Simulation summary

Task: estimate the DFT (r2SCAN) result for Zn<sub>3</sub>MgC<sub>4</sub>N<sub>8</sub> [R-3m].
Answer: elastic constant C33 418.0 GPa, elastic constant C44 8.92 GPa and Poisson's ratio (Hill average) 0.375